[r²SCAN] GaAl2As3 (space group C222_1): lowest optical-branch frequency at the BZ center (negative for an imaginary mode) = 82.25 cm⁻¹, mean κ_lat (T = 300 K) = 38.40 W m⁻¹ K⁻¹, direction-averaged lattice contribution to the thermal conductivity at 300 K with every element isotopically pure = 38.93 W m⁻¹ K⁻¹